{"formula": "amorphous 2:3:1 indium-gallium-zinc oxide", "case": "O atom (bonded to 1 In and 2 Ga; 3.11 Å from the defect) at an O vacancy (charge 0; the missing O was bonded to 2 In and 2 Ga; nearest metals Ga at 1.7 Å, In at 1.9 Å, Ga at 2.6 Å, In at 2.7 Å and Ga at 3.6 Å)", "xc": "LAK on r2SCAN geometries", "remark": "such values missed their lab check; a learned potential made the glass", "C_Q (e²qQ/h) of ¹⁷O [MHz]": 5.68}
{"formula": "a-In-Zn-O (cation ratio In:Zn = 2:1)", "case": "O atom (bonded to 2 In and 1 Zn; 1.79 Å from the defect) at interstitial H (charge -1; as a hydroxyl; nearest metals Zn at 2.1 Å, Zn at 2.4 Å, In at 2.7 Å, In at 2.8 Å and In at 2.9 Å)", "xc": "r2SCAN", "remark": "such values missed their lab check; a learned potential made the glass; it may ionize in a larger cell; metals trap two of the electrons, and in HSE06 such forms are almost never as stable as charge +1", "C_Q (e²qQ/h) of ¹⁷O [MHz]": -2.86, "quadrupolar asymmetry parameter ηQ": 0.50}